{"compound": "Co substituting for Al at the Σ5 (210)[001] symmetric tilt grain boundary in CsCl-type NiAl", "system": "1.36 solute atoms per nm²", "method": "LDA + Landauer transport", "remark": "the same calculation in r2SCAN missed its lab check on pure metals' clean boundaries; what a magnetic solute adds depends strongly on the functional; the functionals differ on the solute's moment; may not be converged", "specific resistance of the spin-up channel [fΩ m²]": 1.67, "spin-down channel area-specific resistance [fΩ m²]": 1.82}